Simulation summary

Within r2SCAN on HSE06 geometries, the fluorine-nitrogen pair (F_{O}–N_{O}) in bixbyite indium(III) oxide (charge +1, spin 1/2, about C1 symmetry, nucleus: O with 4 In at 2.17 to 2.22 Å, 2.91 Å from the atom with the most spin) (remark: in a test radical the isotropic part was over 25% off the all-electron value) is found to have an isotropic ¹⁷O hyperfine constant A_iso of -9.34 MHz and a ¹⁷O anisotropic HFCC A_aniso (A∥ = A_iso + 2A_aniso) of -7.95 MHz. the gas-phase ion-pair formation e⁻ + W(vinyl)Cl5 → WCl5⁻ + C2H3⁺ + e⁻ was studied in PBE0-D3(BJ)//ωB97X-D3(BJ) (remark: not checked against measurements), where its reaction threshold energy from thermochemistry at 0 K equals 6.82 eV. Within LC-ωPBE-D3(BJ)/SMD//B3LYP-D4, the aqueous oxidation of the Si-Sn bond of SiF3-SnH3 (a cluster model of SiGeSn) by HO2⁻ (3 further explicit waters, etchant at 1 mol/L, multistep oxidation) (remark: this method missed its lab check) is found to have a free energy of the seventh intermediate, an adduct, with respect to the isolated reactants at 25 °C of -52.5 kJ mol⁻¹, a Gibbs energy of the eighth transition state relative to the separated reactants (Sn-O forms, Si-Sn breaks and O-O breaks, 25 °C) of 10.1 kJ/mol and a Gibbs energy ΔG of the post-reactive complex relative to the reactants at infinite separation (25 °C) of -523.3 kJ mol⁻¹. C2H4(ads) → 2 CH2(ads) on W(110) was studied in rev-vdW-DF2 (remark: this method missed its lab check), where its barrier height from the adsorbed reactant to the transition state equals 0.81 eV and its TS energy vs. gas-phase reactant equals -1.07 eV. Mo(CO)6 adsorbed on Si(111) with monolayer CH3 termination of the top Si atoms (undissociated, 0.87 molecules/nm²) was studied in RPBE-D3//r2SCAN+rVV10 (remark: not checked against measurements), where its electronic adsorption energy ΔE_ads, exothermic negative equals -0.32 eV. interstitial H near the interface of SiO2 with the polar 4H-SiC faces, (0001) and (000-1) (4.1 Å into the amorphous SiO2 from interface 2, the C face, (000-1), of 4H-SiC against SiO2, bonded to 1 O at charge +1, bonded to 1 Si at charge -1) was studied in HISS (remark: one site in one model; the same calculation in HSE06 missed its lab check), where its U_eff (q = 0) equals -1.49 eV. The 42 In atoms in a-In–Ga–Zn–O with cation ratio In:Ga:Zn = 3:1:1 (defect-free, melt-quenched sample 2) was studied in r2SCAN with semicore states (remark: such values missed their lab check, which had only other elements; a learned potential made the glass), where its mean absolute ¹¹⁵In quadrupolar coupling constant C_Q over all sites equals 224 MHz, its mean absolute ¹¹⁵In quadrupolar coupling constant C_Q over the 15 sites coordinated by 5 O atoms equals 245 MHz and its mean absolute ¹¹⁵In quadrupolar coupling constant C_Q over the 25 sites coordinated by 6 O atoms equals 214 MHz. Within RPBE, a Ga dangling bond (backed by two As and one O) near the interface of Al2O3 on Ga-terminated GaAs(001) (0.8 Å into the GaAs from interface 1, the upper cation-terminated (001) face of GaAs against Al2O3, total charge 0, reaction: Ga-H + H′2 → Ga-H′ + HH′) (remark: one path at one site in one model; a doubtful saddle; no saddle lies above both ends; not checked against measurements) is found to have a reverse energy barrier of 0.96 eV. the gas-phase dissociation ZnCl2(thf)⁺ → ZnCl(thf) + Cl⁺ (thf: tetrahydrofuran) was studied in ωB97M-V//ωB97X-D3(BJ) (remark: not checked against measurements), where its ΔE of dissociation at 0 K equals 7.84 eV. the gas-phase protolysis Co(tmeda)Cl2 + HI → Co(tmeda)ClI + HCl (tmeda: tetramethylethylenediamine) was studied in PW6B95-D3(BJ)//ωB97X-D3(BJ) (remark: the same calculation in ωB97M-V missed its lab check on transition metals' reaction enthalpies), where its ΔH_rxn at 298 K equals -15.8 kJ mol⁻¹. The reaction GeH4(g) → GeH3* + H* (dissociative adsorption; GeH3 goes to the Si atom and H to the Ge atom) at two bonded surface atoms (bare Si and bare Ge) on otherwise H-covered Si(110) (1.25 nm² cell) was studied in rev-vdW-DF2//r2SCAN+rVV10 (remark: not checked against measurements; one fragment hasn't reached its own site; other bonds change too), where its energy of the product relative to the separated reactants equals -0.66 eV. The hydrogen-nitrogen pair (H_{i}–N_{i}) in m-hafnia (charge -1, spin 1/2, about C1 symmetry, nucleus: O with 4 Hf at 2.10 to 2.28 Å and 1 H at 2.20 Å, 2.58 Å from the atom with the most spin) was studied in PBEsol on HSE06 geometries (remark: this charge is never the stable one), where its isotropic ¹⁷O hyperfine constant A_iso equals -9.12 MHz, its ¹⁷O anisotropic HFCC A_aniso (A∥ = A_iso + 2A_aniso) equals -3.08 MHz, its ¹⁷O nuclear quadrupole coupling e²Qq/h equals -1.00 MHz and its Voronoi spin population of the atom equals 0.019 electrons. Within LAK on r2SCAN geometries, an O atom (bonded to 1 In and 2 Zn; 2.74 Å from the defect) at interstitial H (charge -1; as H on metal; nearest metals Ga at 1.6 Å, Zn at 1.7 Å, In at 3.3 Å, Ga at 3.4 Å and In at 3.4 Å) in a-InGaZnO4 at a low density of 5.24 g/cm³ (remark: such values missed their lab check; a learned potential made the glass; usually not the lowest form at this charge) is found to have a C_Q(¹⁷O) of 4.70 MHz. the ionic dissociation of NH2OH in liquid H2O yielding NH2O⁻ + H⁺ (ligand, in any protonation state: hydroxylamine) was studied in PBE0-D3(BJ)/SMD//B3LYP-D4 with 12 explicit outer waters (remark: the method's mean absolute error on like measurements is 1.6 log units), where its pK_a at 25 °C equals 9.9. polar orthorhombic (Pca21) Hf0.5Zr0.5O2 with Ge on 6.25% of the cation sites and uncompensated vacancies on 3.12% of the O sites (stress-free, one quasi-random Hf15Zr15Ge2O62 cell, single domain, axis 1 the long one and 3 along the polarization as counted from fluorite) was studied in r2SCAN (remark: not checked against measurements), where its elastic tensor component C11 equals 315 GPa, its elastic tensor component C22 equals 347 GPa, its elastic tensor component C33 equals 333 GPa, its elastic tensor component C23 equals 105 GPa, its elastic tensor component C13 equals 81 GPa and its elastic tensor component C12 equals 111 GPa. Within HSE06-D3(BJ)//r2SCAN+rVV10, tetrakis(ethylmethylamido)hafnium adsorbed on a full inhibitor layer of (dimethylamino)trimethylsilane (bound by SiMe3(NMe2) + H* → SiC3H9* + C2H7N; 2.8 per nm²), less one molecule per cell, on amorphous SiO2 surface bearing 4.1 OH groups per nm² (lateral cell area: 1.45 nm²) (remark: not checked against measurements; one patch of a glass that a learned potential made; the slab has a lower form) is found to have a non-dissociative adsorption energy (negative if bound) of -0.92 eV. a Si dangling bond (backed by two Si and one O) with added F near the interface of HfO2/SiO2 on Si(001) (0.6 Å into the Si from interface 1, the upper (001) face of Si against SiO2) was studied in HSE06 (remark: one site in one model; the site was built around H, so may be tight; a lower structure may be missing; not checked against measurements), where its F binding energy at fixed charge state q = 0 (free-atom reference, positive = bound) equals 5.97 eV, its binding energy referenced to a single F atom in vacuum (p-type limit with EF at the Si VBM, positive for exothermic binding) equals 5.56 eV, its binding energy relative to an isolated F atom with the Fermi level at Si midgap (positive = bound) equals 5.97 eV and its energy required to remove F as a free atom with EF at the bottom of the Si conduction band equals 5.97 eV. the gas-phase reaction ZrCl3(NMe2) → ZrCl3 + NMe2 was studied in a collision-limit estimate on PBE0-D3(BJ) (remark: not checked against measurements), where its upper limit of log10 k∞ (k∞ in s⁻¹) at 200 °C equals -21.3, its upper limit of log10 k∞ (k∞ in s⁻¹) at 300 °C equals -14.3 and its upper limit of log10 k∞ (k∞ in s⁻¹) at 400 °C equals -9.4. Within r2SCAN, off-center substitutional O at the Al site in purple gold in Fm-3m (remark: not checked against measurements; a host atom left its site as it relaxed) is found to have an E_f − E_f,min for O sites, Au-rich limit bounded by zero native defect formation energy of 1.21 eV, an E_f − E_f,min for O sites, Al-rich limit bounded by zero native defect formation energy of 2.80 eV and a formation energy relative to the most stable O site, at the midpoint of the chemical potential range of 1.68 eV. oxygen vacancy in amorphous indium–gallium–zinc oxide (In:Ga:Zn atomic ratio 3:1:2) (168-atom supercell, sample 2, EF at the CBM, referenced to ½O2) was studied in HISS (remark: a learned potential made the glass; not checked against measurements), where its E_f + Em (lowest formation energy, long-range migration barrier), q = +2 equals 3.90 eV. Sn5Rh3Y2 in Cmc21 (DFT-r2SCAN optimised structure, a0 < c0 < b0) was studied in r2SCAN with spin–orbit coupling, where its average Fermi velocity equals 4.70 ×10⁵ m/s. the gas-phase oxidative addition WCp2 + H2O → WHCp2(OH) was studied in ωB97X-D3(BJ), where its net atomic charge of W in the product from Hirshfeld population analysis equals 0.32 e. A vacant nitrogen site in aluminum nitride (charge -2, spin 1/2, about Cs symmetry, nucleus: Al with 3 N at 1.95 to 1.96 Å, 2.69 Å from the atom with the most spin, mean of 2 alike) was studied in DD-PBE0 on HSE06 geometries (remark: the sign means little, as η is near 1), where its ²⁷Al quadrupolar coupling constant equals -6.38 MHz. Within transition-state theory on rev-vdW-DF2//r2SCAN+rVV10, the reaction MoOCl4 → MoOCl3* + Cl* at a full inhibitor layer of acetylacetone (enol) (bound by Hacac → C5H7O2* + ½ H2; 3.3 per nm²) on bare (110) face of molybdenum (A = 1.54 nm², P = 10 Pa) (remark: not checked against measurements; a product has no bond to the surface, and might desorb; an unconfirmed saddle; each molecule is taken to wait as the bound ion; with estimated vibrations) is found to have a lg(k_rev/s⁻¹), T = 400 °C of 7.4. A molybdenum dopant on a titanium site in dititanium nitride in P42/mnm was studied in r2SCAN (remark: not checked against measurements), where its Mo impurity formation energy, referenced to bulk Mo and bulk Ti equals 1.37 eV. a free-standing SnO2(001) thin film (rutile, P42/mnm, 10 cation layers) (bare surfaces) was studied in one-shot HSE06 on r2SCAN+rVV10 orbitals and geometries (remark: not checked against measurements; the k-mesh can miss a band edge), where its mean ionization potential (IP) of the top and bottom surfaces equals 7.55 eV. Within r2SCAN, the V_Ti–Cl complex in titanium disilicide in Fddd (4 Ti and 6 Si around Cl, with one Si hop giving V_Si + Si_Ti) (remark: not checked against measurements) is found to have a binding energy of interstitial chlorine to the vacancy excluding ZPE (positive for attraction) of 2.62 eV and an interstitial Cl–vacancy binding energy including zero-point energy (positive = attractive) of 2.62 eV. Within r2SCAN+rVV10//rev-vdW-DF2, the dissociation of Al(N(CH3)2)(Me-amd)* into Al(Me-amd)* and N(CH3)2* on Al/Co-terminated CoAl(110) (Me-amd: N,N'-dimethylacetamidinate) (remark: the same calculation in rev-vdW-DF2 missed its lab check; the slab's lower magnetic state isn't used) is found to have a barrier height from the adsorbed reactant to the transition state of 0.58 eV. Within r2SCAN, the hcp Ru(0001) / 6 atomic planes of Ta-terminated anti-CdI2-type Ta2N(0001) / hcp Ru(0001) junction (layers given from bottom to top, coincidence supercell of 9:7:9 surface cells, strain ≤ 0.2%, close-packed directions rotated by 19° then 19° from one crystal to the next) (remark: an idealized interface) is found to have an interlayer separation, lower ruthenium to Ta2N of 2.25 Å, a minimum Ru-N distance at the interface between the lower Ru and the Ta2N of 3.57 Å and a minimum Ru-Ta distance at the interface between the lower Ru and the Ta2N of 2.47 Å. Pt migration by the vacancy mechanism in Ti5Si3 in P63/mcm (on Ti's site, paired with a vacancy of Ti, rich limits set by the pure elements or spontaneous vacancies, ignoring other compounds) was studied in PBEsol on r2SCAN geometries (remark: the same calculation in r2SCAN missed its lab check; a lower electronic state may exist; diffusion in real samples may be far faster), where its Ea for diffusion, equilibrium cv, Ti-rich equals 5.30 eV and its Ea for diffusion, equilibrium cv, Si-rich equals 3.95 eV. Within transition-state theory on optB88-vdW//r2SCAN+rVV10, the reaction [CH3S]* + Hf(NMe2)4 → NMe2* + [CH3S]Hf(NMe2)3 (Hf(NMe2)4 = tetrakis(dimethylamido)hafnium) at a full inhibitor layer of methanethiol (bound by MeSH → CH3S* + ½ H2; 6.3 per nm²) on bare (0001) face of ruthenium (A = 1.57 nm², P = 10 Pa) (remark: not checked against measurements; with estimated vibrations) is found to have a log₁₀ of the net reaction rate per surface site (s⁻¹) at 150 °C, side reactions ignored of -27.5, a log₁₀ of the net reaction rate per surface site (s⁻¹) at 250 °C, side reactions ignored of -23.6 and a log₁₀ of the net reaction rate per surface site (s⁻¹) at 350 °C, side reactions ignored of -20.8. Within r2SCAN-D4//ωB97X-D3(BJ), the gas-phase dissociative ionization e⁻ + Ir(EtCp)(CO)2 → Ir(CO)2⁺ + EtCp + 2 e⁻ (remark: not checked against measurements; a ground state's spin is unsure) is found to have a reaction threshold energy from thermochemistry at 0 K of 12.59 eV.